Relaxed structures from a DFT study of Ni on In's site at the P core of the 90° Shockley partial in InP (F-43m)

They can include metastable forms and reference structures, such as a clean host or a free molecule. Learned potentials proposed many of the starting structures, and made any amorphous part.

The defect in the dipole's cell (In287NiP288, net moment 1 μB), relaxed in r2SCAN:
576
Lattice="20.4103 -20.5032 0.021 22.9027 20.5032 -0.0398 0 0 16.707" pbc="T T T"
P 11.414 -10.688 0.023
P 21.143 -7.263 0.002
P 28.305 -7.254 0
In 8.959 -6.372 0.014
In 23.554 -6.395 0.002
In 30.701 -6.403 0.026
P 37.678 -3.912 0.009
P 8.867 -3.806 0.014
P 23.711 -3.835 -0.003
P 30.777 -3.845 0.015
In 3.964 -2.983 0.008
In 18.934 -2.994 -0.004
In 26.123 -2.949 0.002
In 1.109 0.426 0.005
In 8.259 0.43 0.046
P 36.862 2.936 0.001
P 22.066 2.99 -0.014
In 17.364 3.895 -0.012
In 24.491 3.864 -0.014
P 31.887 6.312 0.047
P 17.424 6.438 0.001
P 24.598 6.421 -0.009
In 34.299 7.224 0.002
In 19.824 7.28 -0.008
In 27.024 7.262 -0.001
P 12.646 9.804 -0.014
P 19.834 9.831 0.001
P 27.054 9.826 -0.007
In 15.039 10.645 0.031
In 22.233 10.692 -0.011
In 29.478 10.673 0.008
P 29.447 13.243 -0.015
P 22.18 13.25 -0.016
In 17.382 14.045 0
In 24.585 14.102 -0.022
In 19.626 17.499 -0.028
P 3.541 -0.444 0.07
In 14.648 0.629 0.142
P 14.999 13.189 0.09
In 31.896 3.712 0.165
In 33.156 -2.986 0.305
P 33.783 -0.498 1.009
In 11.936 0.626 1.636
P 35.918 -0.595 1.75
P 12.744 -3.746 1.939
In 12.668 -6.333 2.033
P 30.343 -0.435 2.043
In 25.406 0.441 1.99
In 40.837 0.445 2.042
P 11.415 3.084 2.024
In 6.753 3.905 2.038
In 9.059 7.295 2.031
In 23.22 17.511 2.049
P 22.838 20.057 2.046
P 17.621 -17.508 2.089
In 20.029 -16.65 2.095
P 19.912 -14.095 2.093
P 27.081 -14.055 2.068
In 15.004 -13.301 2.097
In 22.317 -13.238 2.092
P 15.028 -10.712 2.093
P 22.291 -10.68 2.088
P 29.447 -10.67 2.077
In 31.855 -9.881 2.087
In 10.211 -9.786 2.115
In 17.454 -9.841 2.094
In 24.69 -9.808 2.088
P 17.517 -7.268 2.098
P 24.738 -7.253 2.086
P 31.84 -7.348 2.091
P 10.226 -7.193 2.103
In 19.945 -6.412 2.091
In 27.14 -6.389 2.086
P 5.228 -3.819 2.107
P 20.103 -3.849 2.094
P 27.276 -3.832 2.077
In 36.471 -3.104 2.098
In 15.259 -2.968 2.058
In 22.533 -2.97 2.078
In 7.649 -2.919 2.139
In 29.671 -2.933 2.103
P 15.833 -0.45 2.122
P 22.952 -0.429 2.054
In 4.8 0.431 2.128
In 18.246 0.437 2.084
P 4.397 2.976 2.072
P 18.488 2.987 2.079
P 25.707 2.992 2.058
In 35.434 3.637 2.073
In 28.173 3.814 2.067
In 20.895 3.856 2.076
In 13.786 3.969 2.083
P 35.489 6.262 2.067
P 20.997 6.412 2.082
P 28.243 6.385 2.078
P 13.835 6.493 2.084
In 30.688 7.208 2.133
In 16.245 7.277 2.095
In 23.404 7.28 2.081
P 16.24 9.819 2.115
P 23.434 9.84 2.08
P 30.705 9.798 2.095
In 18.633 10.671 2.092
In 25.848 10.695 2.08
P 18.581 13.221 2.093
P 25.812 13.258 2.071
In 20.967 14.09 2.075
In 28.23 14.12 2.076
P 20.834 16.645 2.058
In 34.214 -6.505 2.218
P 7.271 -0.373 2.243
P 33.002 2.596 2.227
P 34.134 -3.974 2.403
Ni 32.464 0.307 2.691
P 12.355 -0.457 3.922
In 28.914 0.416 3.977
In 37.054 0.423 3.976
In 11.625 -2.933 4.098
P 26.496 -0.435 4.108
P 39.551 -0.433 4.058
In 1.136 0.432 4.149
P 14.927 2.99 4.137
P 36.829 2.967 4.131
P 7.871 3.106 4.149
In 39.266 3.828 4.124
In 24.505 3.853 4.147
In 10.25 3.961 4.149
P 10.253 6.495 4.123
P 24.437 16.649 4.142
In 19.624 17.533 4.13
P 21.228 -17.52 4.181
In 23.625 -16.659 4.184
P 16.27 -14.113 4.179
P 23.507 -14.105 4.179
In 18.689 -13.254 4.178
In 25.898 -13.243 4.174
P 11.417 -10.705 4.192
P 18.676 -10.692 4.176
P 25.856 -10.692 4.174
In 28.251 -9.855 4.169
In 13.828 -9.792 4.171
In 21.09 -9.833 4.175
P 21.145 -7.273 4.172
P 28.256 -7.316 4.174
P 13.861 -7.201 4.154
In 30.667 -6.559 4.185
In 16.309 -6.378 4.179
In 23.552 -6.399 4.168
In 9.026 -6.259 4.196
P 30.655 -4.043 4.16
P 37.687 -3.889 4.189
P 16.43 -3.806 4.186
P 23.701 -3.843 4.162
P 9.056 -3.646 4.202
In 3.938 -2.992 4.185
In 18.902 -2.973 4.173
In 26.11 -2.973 4.15
P 3.548 -0.447 4.17
P 19.331 -0.433 4.211
In 14.73 0.431 4.238
In 21.782 0.437 4.16
P 29.351 2.944 4.179
P 22.078 2.988 4.158
In 17.321 3.848 4.171
P 31.889 6.268 4.219
P 17.406 6.402 4.181
P 24.612 6.417 4.161
In 34.297 7.201 4.152
In 12.649 7.308 4.175
In 19.806 7.258 4.173
In 27.037 7.271 4.161
P 12.638 9.842 4.174
P 19.825 9.812 4.175
P 27.077 9.843 4.163
In 15.046 10.637 4.21
In 22.223 10.681 4.169
In 29.504 10.713 4.172
P 22.173 13.238 4.163
P 29.506 13.3 4.159
In 17.384 14.062 4.182
In 24.575 14.093 4.157
In 31.877 3.644 4.263
P 15.016 13.173 4.258
In 8.354 0.59 4.39
In 32.918 -3.016 4.467
P 32.223 -0.515 4.963
In 10.834 0.592 5.67
P 30.196 -0.622 5.932
P 36.129 -0.501 6.139
In 40.809 0.431 6.146
P 20.111 -3.847 6.249
In 29.598 -3.106 6.231
In 22.54 -2.973 6.249
P 22.96 -0.434 6.241
In 25.385 0.455 6.217
P 11.435 3.038 6.186
P 25.688 3.003 6.247
In 20.896 3.845 6.248
In 28.134 3.846 6.234
In 13.819 3.879 6.24
P 13.833 6.429 6.242
P 35.551 6.388 6.249
In 9.059 7.291 6.226
In 23.407 7.268 6.249
P 25.8 13.24 6.243
In 20.966 14.099 6.247
In 28.216 14.095 6.241
P 20.826 16.657 6.222
In 23.216 17.523 6.226
P 22.848 20.074 6.193
P 17.592 -17.519 6.257
In 20.01 -16.665 6.265
P 19.899 -14.106 6.269
P 27.08 -14.063 6.276
In 22.306 -13.252 6.268
In 15.063 -13.237 6.267
P 15.052 -10.666 6.257
P 22.277 -10.692 6.266
P 29.448 -10.669 6.261
In 31.851 -9.859 6.288
In 10.215 -9.79 6.276
In 17.477 -9.821 6.262
In 24.675 -9.825 6.259
P 17.532 -7.258 6.254
P 24.711 -7.272 6.261
P 31.841 -7.323 6.297
P 10.23 -7.197 6.278
In 19.957 -6.405 6.257
In 27.113 -6.435 6.262
In 12.669 -6.321 6.265
P 5.199 -3.852 6.264
P 27.201 -3.885 6.256
P 12.742 -3.73 6.276
In 36.498 -3.044 6.272
In 7.607 -2.929 6.271
In 15.249 -2.925 6.3
P 6.992 -0.437 6.319
In 4.62 0.423 6.3
In 18.134 0.435 6.31
P 4.378 2.981 6.26
P 18.487 2.981 6.257
In 35.626 3.821 6.27
In 6.746 3.892 6.265
P 20.999 6.405 6.257
P 28.233 6.407 6.257
In 30.679 7.219 6.277
In 16.229 7.263 6.272
P 16.237 9.809 6.295
P 23.432 9.828 6.254
P 30.705 9.806 6.26
In 18.632 10.66 6.263
In 25.845 10.678 6.25
P 18.586 13.21 6.26
In 34.225 -6.491 6.357
P 15.675 -0.386 6.431
P 33.214 2.915 6.421
P 34.169 -3.949 6.461
In 33.811 0.418 6.756
P 10.568 -0.446 8.033
In 29.15 0.428 8.165
In 37.352 0.406 8.173
In 25.888 -13.199 8.349
P 25.871 -10.651 8.35
In 28.273 -9.809 8.346
P 13.896 -7.239 8.329
In 16.336 -6.404 8.348
P 37.687 -3.925 8.35
P 16.489 -3.847 8.343
P 23.699 -3.834 8.344
In 18.937 -2.989 8.346
In 26.11 -2.953 8.336
In 11.267 -2.917 8.264
P 19.381 -0.455 8.338
P 39.744 -0.451 8.286
P 26.648 -0.427 8.252
In 21.789 0.442 8.32
P 36.877 2.937 8.345
P 7.93 2.981 8.326
P 22.075 2.991 8.34
P 29.39 2.973 8.306
P 15.008 3.111 8.338
In 39.288 3.848 8.324
In 10.286 3.901 8.282
In 17.382 3.913 8.349
In 24.496 3.863 8.335
P 10.252 6.446 8.302
P 24.602 6.419 8.344
In 34.306 7.236 8.341
In 12.65 7.264 8.328
In 19.835 7.291 8.348
In 27.026 7.261 8.348
P 12.644 9.803 8.339
P 27.053 9.823 8.345
In 22.236 10.697 8.343
P 29.442 13.232 8.335
P 22.179 13.254 8.337
In 17.386 14.034 8.348
In 24.584 14.103 8.332
P 24.45 16.66 8.315
In 19.632 17.497 8.321
P 21.212 -17.524 8.357
In 23.606 -16.659 8.363
P 16.279 -14.095 8.361
P 23.507 -14.099 8.358
In 18.697 -13.242 8.361
P 11.417 -10.679 8.374
P 18.675 -10.679 8.356
In 13.841 -9.813 8.351
In 21.089 -9.824 8.355
P 21.139 -7.262 8.353
P 28.301 -7.258 8.353
In 8.95 -6.381 8.368
In 23.549 -6.395 8.35
In 30.701 -6.419 8.376
P 30.779 -3.859 8.363
P 8.851 -3.823 8.369
In 3.959 -2.985 8.361
P 3.533 -0.445 8.424
In 1.103 0.424 8.359
In 8.18 0.406 8.394
In 31.872 3.765 8.45
P 31.884 6.347 8.385
P 17.441 6.454 8.357
P 19.838 9.84 8.355
In 15.036 10.648 8.381
In 29.479 10.664 8.35
P 14.995 13.194 8.432
In 33.183 -3.078 8.638
In 14.553 0.599 8.553
P 33.923 -0.611 9.236
In 12.058 0.598 9.804
P 35.991 -0.626 10.094
P 12.757 -3.726 10.281
In 25.403 0.447 10.34
P 17.623 -17.509 10.445
P 19.911 -14.097 10.447
P 27.079 -14.061 10.421
In 22.316 -13.242 10.446
P 15.036 -10.694 10.446
P 22.285 -10.684 10.441
P 29.444 -10.673 10.429
In 31.853 -9.886 10.44
In 17.462 -9.831 10.447
In 24.683 -9.817 10.442
P 31.841 -7.352 10.447
P 24.72 -7.262 10.438
In 19.947 -6.407 10.444
In 27.12 -6.413 10.438
In 12.673 -6.309 10.383
P 27.227 -3.857 10.427
P 20.103 -3.845 10.446
In 22.531 -2.967 10.43
In 29.626 -3.03 10.448
In 15.284 -2.933 10.408
P 30.046 -0.491 10.356
P 22.957 -0.427 10.408
In 40.844 0.445 10.401
P 4.386 2.974 10.425
P 11.425 3.039 10.367
P 18.511 2.986 10.433
P 25.71 2.994 10.414
In 35.537 3.711 10.431
In 28.171 3.819 10.422
In 6.746 3.897 10.385
In 20.907 3.858 10.434
In 13.783 3.953 10.395
P 35.506 6.312 10.421
P 21.007 6.414 10.437
P 28.243 6.388 10.432
P 13.839 6.484 10.434
In 9.057 7.292 10.38
In 16.243 7.28 10.443
In 23.411 7.28 10.436
P 23.436 9.84 10.434
P 30.707 9.812 10.446
In 18.633 10.671 10.445
In 25.85 10.694 10.434
P 18.58 13.221 10.447
P 25.81 13.256 10.424
In 20.966 14.09 10.429
In 28.229 14.114 10.428
P 20.833 16.645 10.413
In 23.221 17.511 10.405
P 22.846 20.058 10.41
In 20.032 -16.652 10.451
In 15.026 -13.276 10.451
In 10.216 -9.776 10.467
P 17.52 -7.262 10.45
P 10.233 -7.186 10.454
P 5.221 -3.826 10.46
In 36.506 -3.136 10.454
In 7.642 -2.926 10.494
P 15.922 -0.446 10.461
In 4.779 0.428 10.49
In 18.296 0.428 10.451
In 30.68 7.227 10.479
P 16.238 9.824 10.467
In 34.222 -6.528 10.576
P 7.237 -0.385 10.612
P 33.03 2.881 10.599
P 34.159 -3.995 10.763
In 32.356 0.409 11.001
P 12.331 -0.428 12.191
In 11.642 -2.895 12.436
P 39.552 -0.437 12.415
In 28.84 0.429 12.4
In 37.061 0.422 12.357
P 21.229 -17.522 12.539
In 23.626 -16.662 12.541
P 16.273 -14.11 12.534
P 23.506 -14.108 12.535
In 18.692 -13.252 12.534
In 25.897 -13.247 12.527
P 11.42 -10.687 12.548
P 18.676 -10.69 12.531
P 25.853 -10.696 12.528
In 28.248 -9.862 12.522
In 13.833 -9.779 12.525
In 21.089 -9.833 12.53
P 21.141 -7.273 12.527
P 28.247 -7.323 12.528
P 13.864 -7.191 12.503
In 30.66 -6.579 12.542
In 16.314 -6.374 12.534
In 23.546 -6.4 12.525
In 9.031 -6.252 12.545
P 30.642 -4.059 12.522
P 16.437 -3.807 12.539
P 23.689 -3.844 12.519
P 9.068 -3.642 12.549
In 3.939 -2.995 12.539
In 18.909 -2.971 12.53
In 26.097 -2.981 12.516
P 3.557 -0.447 12.549
P 26.45 -0.435 12.485
In 1.14 0.43 12.519
In 14.72 0.408 12.52
In 21.817 0.437 12.533
P 29.358 2.949 12.536
P 14.925 2.977 12.465
P 22.087 2.989 12.52
P 36.844 2.967 12.502
P 7.872 3.102 12.495
In 17.314 3.843 12.506
In 39.281 3.831 12.486
In 24.511 3.853 12.51
In 10.254 3.956 12.452
P 17.407 6.399 12.528
P 24.617 6.417 12.518
P 10.252 6.493 12.47
In 34.308 7.225 12.518
In 12.648 7.306 12.516
In 19.805 7.258 12.522
In 27.041 7.272 12.521
P 12.637 9.841 12.528
P 19.825 9.813 12.529
P 27.08 9.844 12.518
In 22.223 10.681 12.522
In 29.505 10.716 12.53
P 22.172 13.238 12.517
P 29.51 13.303 12.512
In 17.387 14.053 12.542
In 24.576 14.093 12.511
P 24.437 16.65 12.498
In 19.629 17.529 12.49
P 37.694 -3.898 12.559
P 19.378 -0.438 12.579
P 31.878 6.345 12.593
In 15.045 10.633 12.566
P 15.017 13.17 12.626
In 8.351 0.586 12.738
In 31.856 3.763 12.69
In 32.929 -3.111 12.849
P 32.26 -0.627 13.483
In 10.859 0.615 13.96
P 30.185 -0.621 14.31
P 36.094 -0.502 14.501
In 40.8 0.429 14.511
P 11.421 3.055 14.518
In 13.8 3.886 14.538
P 17.595 -17.52 14.62
In 20.012 -16.666 14.624
P 19.899 -14.107 14.625
P 27.083 -14.061 14.63
In 22.306 -13.252 14.623
In 15.063 -13.234 14.623
P 15.052 -10.664 14.61
P 22.276 -10.693 14.621
P 29.449 -10.67 14.615
In 31.851 -9.859 14.643
In 10.216 -9.785 14.637
In 17.477 -9.821 14.618
In 24.674 -9.826 14.613
P 17.532 -7.258 14.61
P 24.708 -7.273 14.616
P 10.231 -7.192 14.631
In 19.958 -6.407 14.616
In 27.11 -6.439 14.619
In 12.67 -6.322 14.615
P 27.192 -3.888 14.616
P 5.207 -3.849 14.618
P 20.113 -3.849 14.61
P 12.741 -3.732 14.617
In 29.588 -3.112 14.597
In 22.542 -2.974 14.615
In 36.493 -3.041 14.632
In 7.618 -2.938 14.615
In 15.245 -2.944 14.649
P 22.973 -0.436 14.624
In 18.145 0.434 14.645
In 25.397 0.455 14.623
P 4.388 2.981 14.616
P 18.473 2.98 14.604
P 25.693 3.003 14.61
In 20.889 3.845 14.601
In 28.142 3.84 14.611
In 35.625 3.828 14.635
In 6.756 3.895 14.61
P 13.832 6.432 14.587
P 20.995 6.404 14.609
P 28.234 6.405 14.618
P 35.551 6.393 14.609
In 9.062 7.291 14.572
In 16.23 7.261 14.616
In 23.404 7.268 14.603
P 23.432 9.828 14.607
P 30.702 9.819 14.626
In 18.632 10.66 14.618
In 25.846 10.68 14.605
P 18.586 13.21 14.623
P 25.804 13.241 14.596
In 20.967 14.098 14.603
In 28.221 14.097 14.594
P 20.827 16.657 14.583
In 23.217 17.523 14.584
P 22.841 20.072 14.555
P 31.84 -7.323 14.657
In 34.227 -6.497 14.73
P 7.039 -0.437 14.702
P 15.668 -0.398 14.736
In 4.654 0.426 14.671
In 30.672 7.237 14.673
P 16.238 9.806 14.65
P 33.209 2.93 14.784
P 34.171 -3.956 14.866
In 33.812 0.452 15.24
P 10.715 -0.414 16.39
In 37.319 0.403 16.54
In 11.293 -2.928 16.62
P 39.718 -0.452 16.644
P 26.698 -0.431 16.635
In 29.233 0.404 16.63
In 10.287 3.919 16.614
P 21.22 -17.522 16.713
In 23.615 -16.657 16.718
P 16.274 -14.099 16.715
P 23.51 -14.098 16.712
In 18.693 -13.244 16.716
In 25.89 -13.195 16.701
P 18.674 -10.681 16.712
P 25.873 -10.648 16.703
In 13.838 -9.82 16.707
In 21.089 -9.825 16.71
In 28.275 -9.806 16.7
P 13.893 -7.244 16.681
In 16.334 -6.41 16.704
P 16.483 -3.849 16.701
P 19.354 -0.455 16.696
In 21.771 0.44 16.684
P 7.94 2.991 16.681
P 29.401 2.962 16.669
P 14.945 3.137 16.685
In 39.273 3.844 16.682
P 10.255 6.458 16.656
In 12.654 7.267 16.677
P 24.455 16.66 16.669
